r²SCAN molecular dynamics run on Si(111) with one Si-H bond per outermost atom, of which 5.2 per nm² are converted to Si-Br, recoil ejection of SiBr from the surface, kick along the outward normal to the group SiBr as a whole, which has 3 Si-Si bonds to the surface and whose Si lies 2.23 Å below the highest atom, 1.15 nm² cell at 0 K, one trajectory after a recoil of 16.42 eV, the departing fragment being the kicked atoms with any ligands that hung on them, less any that have broken away finished: inward force on the departing fragment at 9.63 fs = 3.19 eV/Å, inward force on the departing fragment at 19.78 fs = 4.51 eV/Å, inward force on the departing fragment at 30.3 fs = 4.01 eV/Å, inward force on the departing fragment at 41.35 fs = 2.55 eV/Å, inward force on the departing fragment at 54.94 fs = 2.04 eV/Å, inward force on the departing fragment at 67.28 fs = 2.03 eV/Å
r²SCAN molecular dynamics run on amorphous HfO2 with 6.7 OH per nm², then with OH replaced by F at 5.0 per nm², recoil ejection of HfF from the surface, simulated at 0 K in a 1.19 nm² cell, one trajectory: HfF (3 Hf-O and 2 Hf-F bonds to the surface, Hf 1.91 Å below the highest atom) kicked as a whole along the outward normal with 17.33 eV, the departing fragment being the kicked atoms plus any ligands held on them, less any that have broken away (remark: a learned potential made the glass) finished: inward force on the departing fragment at 13.3 fs = 5.73 eV/Å, inward force on the departing fragment at 26.8 fs = 8.08 eV/Å, inward force on the departing fragment at 41.8 fs = 9.14 eV/Å, inward force on the departing fragment at 64.3 fs = 5.50 eV/Å, inward force on the departing fragment at 94.3 fs = 2.14 eV/Å, inward force on the departing fragment at 130.3 fs = 1.63 eV/Å
r²SCAN molecular dynamics run on amorphous SiO2 carrying 2.1 Me3SiO and 2.1 OH per square nanometre, recoil ejection of Si(OH)2 from the surface, 17.43 eV recoil of Si(OH)2 as a whole along the outward surface normal, 2 Si-O bonds to the surface, Si 4.83 Å below the highest atom, 1.45 nm² cell, 0 K, single trajectory, departing fragment = kicked atoms plus any ligands still attached, minus any atoms that broke away (remark: may be off, as the trajectory didn't conserve energy well; a learned potential made the glass) finished: inward force on the departing fragment at 86.69 fs = 0.57 eV/Å, inward force on the departing fragment at 110.51 fs = 2.88 eV/Å, inward force on the departing fragment at 138.64 fs = 4.20 eV/Å, inward force on the departing fragment at 182.37 fs = -1.71 eV/Å, inward force on the departing fragment at 226.12 fs = 2.58 eV/Å, inward force on the departing fragment at 284.26 fs = -2.02 eV/Å